Simulation summary

At the DFT-PBE level, WMo3C4 (space group No. 194) shows a mean density of states in a window of roughly ±0.4 eV centred on EF of 0.347 states/eV per atom.
According to DFT-r2SCAN, a neutral C vacancy (next to 2 Mo, 3 Ta and 1 W) in Ta2WMoC4 (space group Amm2) (24-atom cell) has a mean density of states in a window of roughly ±0.4 eV centred on EF of 0.455 states/eV per atom.
At the DFT-PBEsol level, a neutral C vacancy (site 2 of 2) in CSi3 (space group No. 156) (-0.5% biaxial strain in the (0001) plane, 32-atom supercell) (remark: doubtful: a label or description may not fit the structure that was computed) shows a mean density of states in a window of roughly ±0.4 eV centred on EF of 0.190 states/eV per atom.
At the PBE+D3 level, P at the C position in GeSiCSn (space group No. 160) (1 out of 7) (remark: doubtful) shows a mean density of states in a window of roughly ±0.4 eV centred on EF of 0.139 states/eV per atom.
At the DFT (LDA) level, Cu3Zr2Zn (space group No. 164) shows a mean density of states in a window of roughly ±0.4 eV centred on EF of 0.641 states/eV per atom.
According to DFT-PBE, CoNiSi4 (space group No. 129) has a mean density of states in a window of roughly ±0.4 eV centred on EF of 0.214 states/eV per atom.
According to vdW-DF-cx, La2Pd2ZnSn (space group No. 7) has a mean density of states in a window of roughly ±0.4 eV centred on EF of 0.695 states/eV per atom.
According to DFT-r2SCAN, Zn at the Ge position in W2GeSi3 (space group No. 10) (1 out of 4) has a mean density of states in a window of roughly ±0.4 eV centred on EF of 0.240 states/eV per atom.
According to DFT-PBEsol, a neutral C vacancy in Ti2AlC MAX phase (space group No. 194) (calculated in a cell of 32 atoms) has a mean density of states in a window of roughly ±0.4 eV centred on EF of 0.492 states/eV per atom.
According to DFT-PBE, Ag substituting for Cu in Ni3Cu3Sn2 (space group P-6m2) (11.1% Ag) has a mean density of states in a window of roughly ±0.4 eV centred on EF of 0.577 states/eV per atom.
At the r2SCAN+D3(BJ) level, HfSnTeS3 (space group Pm) shows a mean density of states in a window of roughly ±0.4 eV centred on EF of 0.169 states/eV per atom and an energy of mixing ΔE_mix (reference states: HfSnS4 and HfSnTe4, both in space group P2/m) of 5.750 meV per atom.
At the vdW-DF-cx level, Li3Ag (space group Fm-3m) shows a mean density of states in a window of roughly ±0.4 eV centred on EF of 0.367 states/eV per atom.